Computed values

## O6 V1 Y3 (R3, rhombohedral)
CHGNet 0.3.0 (machine-learned potential) results
c44: 37.01 GPa
ν_VRH: 0.379
longitudinal wave velocity of the polycrystalline aggregate: 5.907 km s⁻¹
speed of sound (shear waves, polycrystal): 2.604 km s⁻¹
θD from the mean sound velocity: 365.3 K

## Hf3PdCoNiAl3 (P-6)
PET-OMat-S (machine-learned potential) results
c44: 95.52 GPa
ν_VRH: 0.303
longitudinal wave velocity of the polycrystalline aggregate: 4.794 km s⁻¹
speed of sound (shear waves, polycrystal): 2.547 km s⁻¹
θD from the mean sound velocity: 335.1 K

## Mn1 Pd3 Ti4 (P4/mmm, tetragonal)
MACE-MPA-0 (machine-learned potential) results
c44: 56.68 GPa
ν_VRH: 0.363
longitudinal wave velocity of the polycrystalline aggregate: 5.221 km s⁻¹
speed of sound (shear waves, polycrystal): 2.419 km s⁻¹
θD from the mean sound velocity: 328.6 K

## ordered ZnS₀.₅Se₀.₅ (P3m1, trigonal)
SevenNet-l3i5 (machine-learned potential) results
c44: 20.57 GPa
ν_VRH: 0.326
longitudinal wave velocity of the polycrystalline aggregate: 4.563 km s⁻¹
speed of sound (shear waves, polycrystal): 2.321 km s⁻¹
θD from the mean sound velocity: 276.4 K

## Cd4 Mg3 S6 Se1 (R3m, rhombohedral)
PET-MAD-S 1.6 (machine-learned potential) results
c44: 14.55 GPa
ν_VRH: 0.366
longitudinal wave velocity of the polycrystalline aggregate: 4.579 km s⁻¹
speed of sound (shear waves, polycrystal): 2.102 km s⁻¹
θD from the mean sound velocity: 242.1 K

## Al1 Cr2 Lu1 O6 (R3, rhombohedral)
DFT (PBEsol) results
c44: 114.2 GPa
highest spin moment of any atom: 2.529 Bohr magnetons
ν_VRH: 0.301
longitudinal wave velocity of the polycrystalline aggregate: 7.175 km s⁻¹
speed of sound (shear waves, polycrystal): 3.825 km s⁻¹
θD from the mean sound velocity: 588.0 K

## Fe4 In1 Ti1 (F-43m, cubic)
DFT (LDA) results
remark: doubtful
c44: 102.0 GPa
highest spin moment of any atom: 1.544 Bohr magnetons
magnetocrystalline anisotropy per atom (positive favours an easy axis over an easy plane): 0.000 meV atom⁻¹
magneto-crystalline anisotropy energy (MAE) per volume (positive values favour an easy axis): 0.000 MJ/m³
orbital part of the moment on the most strongly magnetic element: 0.042 Bohr magnetons
ν_VRH: 0.303

## Cu1 Ge2 Ni1 Sc1 (I-4m2, tetragonal)
MACE-MPA-0 (machine-learned potential) results
c44: 53.34 GPa
ν_VRH: 0.328
longitudinal wave velocity of the polycrystalline aggregate: 5.201 km s⁻¹
speed of sound (shear waves, polycrystal): 2.633 km s⁻¹
θD from the mean sound velocity: 352.2 K

## Au3 Mn1 Ti4 (P4/mmm, tetragonal)
MACE-MPA-0 (machine-learned potential) results
c44: 47.26 GPa
ν_VRH: 0.386
longitudinal wave velocity of the polycrystalline aggregate: 3.958 km s⁻¹
speed of sound (shear waves, polycrystal): 1.703 km s⁻¹
θD from the mean sound velocity: 226.4 K

## BeHgZn2Te4 (R3m)
PET-OMAD-S (machine-learned potential) results
c44: 16.23 GPa
ν_VRH: 0.324
longitudinal wave velocity of the polycrystalline aggregate: 3.408 km s⁻¹
speed of sound (shear waves, polycrystal): 1.738 km s⁻¹
θD from the mean sound velocity: 190.8 K

## Pb2 Pt2 Zn1 (P-3m1, trigonal)
PET-OMat-S (machine-learned potential) results
c44: 10.14 GPa
ν_VRH: 0.365
longitudinal wave velocity of the polycrystalline aggregate: 2.369 km s⁻¹
speed of sound (shear waves, polycrystal): 1.093 km s⁻¹
θD from the mean sound velocity: 129.2 K

## Er1 Mo1 N2 (R-3m, rhombohedral)
MACE-MPA-0 (machine-learned potential) results
remark: not the ground state
c44: 128.5 GPa
ν_VRH: 0.277
longitudinal wave velocity of the polycrystalline aggregate: 5.823 km s⁻¹
speed of sound (shear waves, polycrystal): 3.233 km s⁻¹
θD from the mean sound velocity: 470.8 K

## As3 Ca7 O2 (I4/mmm, tetragonal)
MACE-MPA-0 (machine-learned potential) results
c44: 32.10 GPa
ν_VRH: 0.205
longitudinal wave velocity of the polycrystalline aggregate: 5.304 km s⁻¹
speed of sound (shear waves, polycrystal): 3.232 km s⁻¹
θD from the mean sound velocity: 377.4 K

## Al2 Cu1 Ir4 Mn1 (P4/mmm, tetragonal)
PET-OMat-S (machine-learned potential) results
c44: 138.0 GPa
highest phonon frequency at q = 0 for the cell used in the calculation: 349.5 cm⁻¹
ν_VRH: 0.306
longitudinal wave velocity of the polycrystalline aggregate: 4.994 km s⁻¹
speed of sound (shear waves, polycrystal): 2.642 km s⁻¹
θD from the mean sound velocity: 368.4 K

## Au1 Ni4 Sr1 (P-6m2, hexagonal)
PET-OMat-S (machine-learned potential) results
c44: 56.70 GPa
ν_VRH: 0.304
longitudinal wave velocity of the polycrystalline aggregate: 4.379 km s⁻¹
speed of sound (shear waves, polycrystal): 2.323 km s⁻¹
θD from the mean sound velocity: 306.9 K

## SnZnSe2 (P3m1)
PET-MAD-S 1.6+D3(BJ) (machine-learned potential) results
c44: 7.28 GPa
ν_VRH: 0.284

## Ba2 Ge1 O6 Ta1 (P4/mmm, tetragonal)
MACE-MPA-0 (machine-learned potential) results
c44: 73.28 GPa
ν_VRH: 0.249
longitudinal wave velocity of the polycrystalline aggregate: 5.369 km s⁻¹
speed of sound (shear waves, polycrystal): 3.105 km s⁻¹
θD from the mean sound velocity: 422.1 K

## Nb1 Pt6 W1 (P4/mmm, tetragonal)
MACE-MPA-0 (machine-learned potential) results
c44: 94.46 GPa
ν_VRH: 0.352
longitudinal wave velocity of the polycrystalline aggregate: 4.419 km s⁻¹
speed of sound (shear waves, polycrystal): 2.111 km s⁻¹
θD from the mean sound velocity: 281.0 K

## Au4 Cd3 Sr1 (P3m1, trigonal)
PET-OMAD-S (machine-learned potential) results
c44: 8.97 GPa
ν_VRH: 0.424
longitudinal wave velocity of the polycrystalline aggregate: 2.540 km s⁻¹
speed of sound (shear waves, polycrystal): 0.924 km s⁻¹
θD from the mean sound velocity: 111.3 K

## Cs1 Na2 Sb1 (Fm-3m, cubic)
DFT (r2SCAN) results
c44: 5.67 GPa
ν_VRH: 0.302
longitudinal wave velocity of the polycrystalline aggregate: 2.849 km s⁻¹
speed of sound (shear waves, polycrystal): 1.519 km s⁻¹
θD from the mean sound velocity: 157.7 K

## CaCoNiSi2 (I-4m2)
PET-OMat-S (machine-learned potential) results
c44: 78.42 GPa
ν_VRH: 0.263
longitudinal wave velocity of the polycrystalline aggregate: 6.243 km s⁻¹
speed of sound (shear waves, polycrystal): 3.542 km s⁻¹
θD from the mean sound velocity: 473.9 K

## Co2 Pt3 (R-3m, rhombohedral)
PET-OMat-S (machine-learned potential) results
c44: 48.03 GPa
ν_VRH: 0.350
longitudinal wave velocity of the polycrystalline aggregate: 4.364 km s⁻¹
speed of sound (shear waves, polycrystal): 2.096 km s⁻¹
θD from the mean sound velocity: 291.1 K

## Au1 Co1 Sn6 (R-3, rhombohedral)
SevenNet-0 (machine-learned potential) results
c44: 9.89 GPa
ν_VRH: 0.429
longitudinal wave velocity of the polycrystalline aggregate: 3.024 km s⁻¹
speed of sound (shear waves, polycrystal): 1.066 km s⁻¹
θD from the mean sound velocity: 123.5 K

## Ba3 Pd8 Pt1 (R-3m, rhombohedral), on the lattice of Ca3PtPd8
PET-OMAD-S (machine-learned potential) results
c44: 52.51 GPa
ν_VRH: 0.356
longitudinal wave velocity of the polycrystalline aggregate: 4.543 km s⁻¹
speed of sound (shear waves, polycrystal): 2.148 km s⁻¹
θD from the mean sound velocity: 275.3 K